DFT results

Task: estimate the r²SCAN-D4/SMD//B3LYP-D4 result for the aqueous cleavage of the Si-O bond of SiF3-OSi(OH)3 (a cluster model of SiO2) by water (helped by NH4⁺) (3 further explicit waters, etchant at 1 mol/L, associative path) (remark: this method missed its lab check; the change with temperature is unreliable).
Answer: log10 of the per-bond transition state theory rate in s⁻¹ at 80 °C in 1 M etchant 5.9

Task: estimate the PBE0-D3(BJ)/SMD//B3LYP-D4 result for the rupture of the Si–N linkage of Si(NH$_2$)$_3$-N(SiH$_3$)$_2$, a molecular model of silicon nitride, by HF together with H$_3$PO$_4$ in aqueous medium (3 more waters included explicitly, 1 mol dm⁻³ etchant with its components already associated, proceeds associatively) (remark: this method missed its lab check; the change with temperature is unreliable; probably overstates the barrier, as another protonated group would leave first; ωB97M-V's Si-N barriers are far below those from measured etch rates).
Answer: log10 of the pseudo-first-order Eyring rate constant per bond in s⁻¹ at 80 °C and 1 mol/L preassociated etchant -5.4 and log10 of the pseudo-first-order Eyring rate constant per bond in s⁻¹ at 160 °C and 1 mol/L preassociated etchant -1.9

Task: estimate the r²SCAN-D4/SMD//B3LYP-D4 result for Si–F bond cleavage in Si(OH)$_3$-F by NH$_3$ in aqueous solution (associative pathway, 3 additional explicit waters, etchant concentration 1 mol/L) (remark: this method missed its lab check; the change with temperature is unreliable).
Answer: log10 of the per-bond transition state theory rate in s⁻¹ at 80 °C in 1 M etchant 2.0

Q: What does LC-ωPBE-D3(BJ)/SMD//B3LYP-D4 give for the reaction of the HF$_2$⁻ ion with Ge(SiH$_3$)F$_2$-H (a cluster model of SiGe) in water that breaks the Ge-H bond (associative pathway, 3 additional explicit waters, etchant concentration 1 mol/L) (remark: this method missed its lab check; the change with temperature is unreliable; ωB97M-V's barriers for Ge and SiGe are far above those from measured etch rates)?
A: The log10 of the per-bond transition state theory rate in s⁻¹ at 80 °C in 1 M etchant is -5.7.

Task: estimate the r²SCAN-D4/SMD//B3LYP-D4 result for the aqueous-phase Ge–O bond-breaking reaction between HF and Ge(OH)$_3$-OH (associative pathway, 3 additional explicit waters, etchant concentration 1 mol/L) (remark: this method missed its lab check; the change with temperature is unreliable).
Answer: log10 of the per-bond transition state theory rate in s⁻¹ at 80 °C in 1 M etchant 7.1

Task: estimate the LC-ωPBE-D3(BJ)/SMD//B3LYP-D4 result for the aqueous cleavage of the Si-O bond of Si(OH)3-OPO(OH)2 (a cluster model of phosphosilicate glass) by OH⁻ (3 further explicit waters, etchant at 1 mol/L, associative path) (remark: this method missed its lab check; the change with temperature is unreliable).
Answer: log10 of the per-bond transition state theory rate in s⁻¹ at 80 °C in 1 M etchant 6.0

Task: estimate the PBE0-D3(BJ)/SMD//B3LYP-D4 result for the P-O bond-breaking step in PSG wet etching by water alone (cluster model PO(OH)$_2$-OSi(OH)$_3$) (associative reaction in pure water with 3 more waters included explicitly) (remark: this method missed its lab check; the change with temperature is unreliable).
Answer: per-bond log10 TST rate (rate in s⁻¹) in water alone at T = 80 °C -7.9 and per-bond log10 TST rate (rate in s⁻¹) in water alone at T = 160 °C -4.2

Q: What does DLPNO-CCSD(T)/CBS//B3LYP-D4 plus ωB97M-V/SMD solvation give for the aqueous oxidation of the Si-Sb bond of SiH2(OH)-SbH2 (a cluster model of antimony-doped silicon) by H2O2 (3 extra explicit H2O, [etchant] = 1 M, multistep oxidation pathway) (remark: this method missed its lab check; the change with temperature is unreliable)?
A: The log10 of the per-bond transition state theory rate in s⁻¹ at 80 °C in 1 M etchant is -1.7.

Task: estimate the DLPNO-CCSD(T)/CBS//B3LYP-D4 plus ωB97M-V/SMD solvation result for Si–O hydrolysis (cluster: Si(OH)$_3$-OSi(OH)$_3$, model for: SiO$_2$, reagent and solvent: water) (1 further explicit water, in pure water, associative path) (remark: this method missed its lab check; the change with temperature is unreliable).
Answer: per-bond log10 TST rate (rate in s⁻¹) in water alone at T = 80 °C -6.0 and per-bond log10 TST rate (rate in s⁻¹) in water alone at T = 160 °C -4.3

Task: estimate the r²SCAN-D4/SMD//B3LYP-D4 result for the aqueous cleavage of the Ge-O bond of Ge(OH)2F-OGe(OH)3 (a cluster model of GeO2) by acid hydrolysis with H3O⁺ (3 further explicit waters, etchant at 1 mol/L, associative path) (remark: this method missed its lab check; the change with temperature is unreliable; probably too high, as the hydronium must stay beside the bond).
Answer: log10 of the per-bond transition state theory rate in s⁻¹ at 80 °C in 1 M etchant 4.6 and log10 of the per-bond transition state theory rate in s⁻¹ at 160 °C in 1 M etchant 4.0

Task: estimate the PBE0-D3(BJ)/SMD//B3LYP-D4 result for wet-chemical oxidation by aqueous HO$_2$⁻ of the Si-H bond in SiH$_3$-H (3 extra explicit H2O, [etchant] = 1 M, multistep oxidation pathway) (remark: this method missed its lab check; the change with temperature is unreliable).
Answer: log10 of the per-bond transition state theory rate in s⁻¹ at 80 °C in 1 M etchant 1.8

Task: estimate the LC-ωPBE-D3(BJ)/SMD//B3LYP-D4 result for the oxidation of the Ge–Si bond in the SiGe cluster model Ge(SiH$_3$)F$_2$-SiH$_3$ by H$_2$O$_2$ in aqueous solution (3 extra explicit H2O, [etchant] = 1 M, multistep oxidation pathway) (remark: this method missed its lab check; the change with temperature is unreliable; ωB97M-V's barriers for Ge and SiGe are far above those from measured etch rates).
Answer: log10 of the per-bond transition state theory rate in s⁻¹ at 80 °C in 1 M etchant -4.9

Task: estimate the LC-ωPBE-D3(BJ)/SMD//B3LYP-D4 result for the aqueous cleavage of the B-F bond of [BF3-F]⁻ by OH⁻ (3 further explicit waters, etchant at 1 mol/L, direct path with no adduct) (remark: this method missed its lab check; the change with temperature is unreliable; continuum solvation is poor at so high a charge).
Answer: log10 of the per-bond transition state theory rate in s⁻¹ at 80 °C in 1 M etchant -18.8

Task: estimate the r²SCAN-D4/SMD//B3LYP-D4 result for HF$_2$⁻ attack on the H-rich nitride or polysilazane model cluster SiH(NH$_2$)$_2$-NHSiH$_3$ in water with rupture of the Si–N bond (associative pathway, 3 additional explicit waters, etchant concentration 1 mol/L) (remark: this method missed its lab check; the change with temperature is unreliable; probably overstates the barrier, as another protonated group would leave first; ωB97M-V's Si-N barriers are far below those from measured etch rates).
Answer: log10 of the per-bond transition state theory rate in s⁻¹ at 80 °C in 1 M etchant 3.0

Task: estimate the r²SCAN-D4/SMD//B3LYP-D4 result for the aqueous cleavage of the Ge-H bond of GeH(GeH3)2-H (a cluster model of germanium) by HO2⁻ (keeping its O-O bond) (direct mechanism with no adduct intermediate, 3 additional explicit waters, etchant concentration 1 mol/L) (remark: this method missed its lab check; the change with temperature is unreliable; ωB97M-V's barriers for Ge and SiGe are far above those from measured etch rates).
Answer: log10 of the per-bond transition state theory rate in s⁻¹ at 80 °C in 1 M etchant -4.2

Task: estimate the r²SCAN-D4/SMD//B3LYP-D4 result for the aqueous cleavage of the Mo-O bond of MoO2(OH)-OMoO2OH (a cluster model of MoO3) by water (3 further explicit waters, in pure water, hydrolysis) (remark: this method missed its lab check; the change with temperature is unreliable; rough, as its top isn't a saddle; the metal has fewer neighbors than in many solids, so may react far more easily than its film; the metal may hold too few waters; ωB97M-V's barriers on metals are below measured ones; forms with a further bridge, which can be much lower, were left out).
Answer: per-bond log10 TST rate (rate in s⁻¹) in water alone at T = 80 °C 9.7 and per-bond log10 TST rate (rate in s⁻¹) in water alone at T = 160 °C 9.2

Task: estimate the r²SCAN-D4/SMD//B3LYP-D4 result for the aqueous cleavage of the Si-Si bond of SiH(OSiH3)2-SiH3 (a cluster model of silicon's native oxide) by water (3 further explicit waters, in pure water, associative path) (remark: this method missed its lab check; the change with temperature is unreliable).
Answer: per-bond log10 TST rate (rate in s⁻¹) in water alone at T = 80 °C -2.4 and per-bond log10 TST rate (rate in s⁻¹) in water alone at T = 160 °C -1.3

Task: estimate the PBE0-D3(BJ)/SMD//B3LYP-D4 result for the aqueous MoO$_2$(OH)-OMoO$_2$OH + HCl reaction (Mo–O cleavage, MoO$_3$ cluster model) (3 more waters included explicitly, 1 mol dm⁻³ etchant with its components already associated, metal first takes up the new ligand) (remark: this method missed its lab check; the change with temperature is unreliable; the metal has fewer neighbors than in many solids, so may react far more easily than its film; the metal may hold too few waters; ωB97M-V's barriers on metals are below measured ones; forms with a further bridge, which can be much lower, were left out).
Answer: log10 of the pseudo-first-order Eyring rate constant per bond in s⁻¹ at 80 °C and 1 mol/L preassociated etchant 0.4

Q: What does LC-ωPBE-D3(BJ)/SMD//B3LYP-D4 give for Si–Si backbond cleavage by aqueous OH⁻ at Si(OH)-Si in the H-terminated Si9 dimer cluster model of Si(100) (associative pathway, 3 additional explicit waters, etchant concentration 1 mol/L) (remark: this method missed its lab check; the change with temperature is unreliable)?
A: The log10 of the per-bond transition state theory rate in s⁻¹ at 80 °C in 1 M etchant is 4.6.

Task: estimate the LC-ωPBE-D3(BJ)/SMD//B3LYP-D4 result for the aqueous cleavage of the Si-C bond of Si(OH)3-CH=CH2 (a cluster model of a low-k film, as made or after a plasma) by acid hydrolysis with H3O⁺ (direct mechanism with no adduct intermediate, 3 additional explicit waters, etchant concentration 1 mol/L) (remark: this method missed its lab check; the change with temperature is unreliable; probably too high, as the hydronium must stay beside the bond).
Answer: log10 of the per-bond transition state theory rate in s⁻¹ at 80 °C in 1 M etchant -9.9 and log10 of the per-bond transition state theory rate in s⁻¹ at 160 °C in 1 M etchant -7.6

Q: What does r²SCAN-D4/SMD//B3LYP-D4 give for the HF-aided aqueous reaction of water with the SiGe model cluster Ge(SiH$_3$)(OH)$_2$-SiH$_3$ that breaks the Ge–Si bond (direct mechanism with no adduct intermediate, 3 additional explicit waters, etchant concentration 1 mol/L) (remark: this method missed its lab check; the change with temperature is unreliable; ωB97M-V's barriers for Ge and SiGe are far above those from measured etch rates)?
A: The log10 of the per-bond transition state theory rate in s⁻¹ at 80 °C in 1 M etchant is -11.1.

Task: estimate the DLPNO-CCSD(T)/CBS//B3LYP-D4 plus ωB97M-V/SMD solvation result for the aqueous cleavage of the Si-F bond of Si(OSiH3)(OH)2-F (a cluster model of fluorinated SiO2) by OH⁻ (associative pathway, 3 additional explicit waters, etchant concentration 1 mol/L) (remark: this method missed its lab check; the change with temperature is unreliable).
Answer: log10 of the per-bond transition state theory rate in s⁻¹ at 80 °C in 1 M etchant 4.5

Q: What does r²SCAN-D4/SMD//B3LYP-D4 give for the aqueous cleavage of the Si-O bond of Si(C2H5)(OH)2-OSiH3 (a cluster model of a low-k film or a silane's monolayer) by HF2⁻ (associative pathway, 3 additional explicit waters, etchant concentration 1 mol/L) (remark: this method missed its lab check; the change with temperature is unreliable; a lower path may exist)?
A: The log10 of the per-bond transition state theory rate in s⁻¹ at 80 °C in 1 M etchant is 2.8.

Task: estimate the ωB97M-V/C-PCM//B3LYP-D4 result for Si-O bond breaking by NH$_2$O⁻ in the water-solvated Si(OSiH$_3$)$_2$(CH$_3$)-OSiH$_3$ cluster model of a low-permittivity organosilicate (associative pathway, 3 additional explicit waters, etchant concentration 1 mol/L) (remark: this method missed its lab check; the change with temperature is unreliable).
Answer: log10 of the per-bond transition state theory rate in s⁻¹ at 80 °C in 1 M etchant 4.5